Computed values

Formula & Symmetry & Theory & Remark & Energy of mixing from BaTe and BaS in the Fm-3m structure [meV/atom] \\
\hline
Ba2 S1 Te1 & P4/mmm & B1WC & doubtful: it includes the strain energy of another functional's geometry & 92.69 \\